Q: What does transition-state theory with Eckart tunneling on PW6B95-D3(BJ)//ωB97X-D3(BJ) give for the gas-phase oxidative addition Mo(CH2CHCH2)Cp(CO) + SiH2Cl2 → Mo(CH2CHCH2)(SiH2Cl)CpCl(CO) (remark: the same calculation in ωB97M-V missed its lab check on rates; part of the path wasn't followed, so the barrier may be higher; overstated, as the saddle lies below the reactants; may be far slower at low pressure)?
A: The base-10 logarithm of the limiting high-pressure rate constant k_∞ in cm³ molecule⁻¹ s⁻¹ at 100 °C is -11.8, the base-10 logarithm of the limiting high-pressure rate constant k_∞ in cm³ molecule⁻¹ s⁻¹ at 200 °C is -12.7, the base-10 logarithm of the limiting high-pressure rate constant k_∞ in cm³ molecule⁻¹ s⁻¹ at 300 °C is -13.3 and the base-10 logarithm of the limiting high-pressure rate constant k_∞ in cm³ molecule⁻¹ s⁻¹ at 400 °C is -13.7.

Task: estimate the optB88-vdW//rev-vdW-DF2 result for the ZrAl₃ (101) surface in I4/mmm (outer planes as cut: Al/Al/Al/Zr at depths of 0.0/0.5/1.0/1.5 Å, axes: 4.0 × 4.0 × 17.3 Å) (remark: not checked against measurements).
Answer: E_surf (at mid-range chemical potentials) 1.80 J/m2

Q: What does DFT-PBEsol give for an anatase cell of 8 TiO₂ units with yttrium replacing 1 of the titanium atoms and 1 H in the interstices (lowest arrangement found, stress-free, space group P1, the ideal anatase cell's axes a ≤ b, single domain at 0 K and fixed strain) (remark: the same calculation in r2SCAN+rVV10 missed its lab check; functionals disagree over twofold along one direction; the cell is polar, so this may be a frozen ferroelectric's response)?
A: The smallest principal value of the zero-frequency dielectric tensor is 24.9, the median eigenvalue of the static permittivity tensor ε_s is 44.7 and the largest principal static dielectric constant is 109.

Q: What does DFT-HSE06 give for an In vacancy defect (VIn) in CuAu-I ordered In₀.₅Ga₀.₅As in P4̄m2 (an ordered alloy, in its lowest form at each charge) (remark: not checked against measurements)?
A: The lowest principal value of the elastic dipole tensor for q = -2, E_F = E_VBM (positive = expansive) is -17.8 eV, the second-largest principal value of the elastic dipole tensor P_ij at q = -2 with the Fermi level at the valence band edge (positive sign for expansion) is -9.7 eV and the highest elastic dipole principal value for the defect with charge -2, Fermi level at the top of the valence band (expansion positive) is -3.2 eV.